Calculated properties

r²SCAN+rVV10 gives the reaction CoCp(CO)2 → Co(C5H5)(CO)* + CO (CoCp(CO)2 = dicarbonyl(cyclopentadienyl)cobalt) on a-HfO2 (6.7 OH/nm²) (lateral cell area: 1.19 nm²) (remark: one patch of a glass that a learned potential made; other bonds change too) a length of the new Co-O bond in the product of 1.95 Å.